| Formula | System | Theory | Remark | r_NN(projectile–Si) [angstrom] | Depth of the projectile relative to the highest host atom (positive below, negative above) [angstrom] | Kinetic energy E_kin of the bombarding particle [eV] |
|---|---|---|---|---|---|---|
| bare (100) face of Si with tilted dimers in p(2×2) periodicity | one impact of a neutral 25 eV H atom, impacting along the normal, in-plane distances 1.79 Å from the uppermost Si and 0.84 Å from an Si 1.4 Å below the top, at 0 K, when the force on the projectile peaks | r2SCAN molecular dynamics | the pseudopotentials make the closest collision's repulsion too low; one trajectory, not a mean | 0.72 | 3.86 | 1.53 |